Task: estimate the r2SCAN ΔSCF on r2SCAN+rVV10 geometries result for a C atom (in C3H9O4Si; bonded to 3 H and C) of the adsorbed product of the step O-SiHMe(OEt)* + O3 → O-SiH(OEt)(OOOMe)* (earlier: SiHMe(OEt)2 binds at O-H and loses OEt as EtOH) on silanol-terminated SiO2 (α-cristobalite, (101) face) with 4.9 single ≡Si–OH sites per nm² (adsorbate coverage of 0.61 per nm²) (remark: not checked against measurements; the product may have lower forms).
Answer: core-level C 1s binding-energy shift (relative to C bonded to 3 H and C in gaseous SiHMe(OEt)2) -0.16 eV, initial-state part of the C 1s shift (relative to C bonded to 3 H and C in gaseous SiHMe(OEt)2) 0.53 eV and final-state (screening) part of the C 1s shift (relative to C bonded to 3 H and C in gaseous SiHMe(OEt)2) -0.69 eV

Q: What does PBEsol ΔSCF on r2SCAN+rVV10 geometries give for a C atom (in C5HF6O2; bonded to O and 2 C; one of 2 alike) of reacted hexafluoroacetylacetone (enol) (split into C5HF6O2 (on Hf) and H (on O)) on hydroxylated monoclinic HfO2(-111) slab carrying 2.3 terminal OH groups, 2.3 bridging OH groups and 2.3 H2O molecules per square nanometer of surface (adsorbate coverage of 0.76 per nm²) (remark: not checked against measurements; other products may be lower; less sure, as electrons probably drifted into a level that the hole pulls down)?
A: The core-level C 1s binding-energy shift (relative to C bonded to O and 2 C in gaseous Hhfac, a mean over 2 such atoms) is -1.98 eV.